Computed values

1. LiPd4HgP (P4/mmm): r2SCAN imaginary part of the interband dielectric function at 3 eV 11, imaginary part of the interband dielectric function at 5 eV 5.1